## CaZnGa3 (I4mm)
r2SCAN results
Drude plasma energy ħΩ_p: 5.41 eV
vF,rms: 10.8 ×10⁵ m/s
electrical resistivity times electron MFP: 19.5 ×10⁻¹⁶ Ω m²
smallest intraband plasma frequency: 2.83 eV
plasma frequency along the direction where it is highest: 6.32 eV
best-axis ρλ: 14.8 ×10⁻¹⁶ Ω m²